According to r2SCAN+rVV10, RbW$_2$SbO$_8$ [Cc] has a net spin moment of 0.0 μB/atom.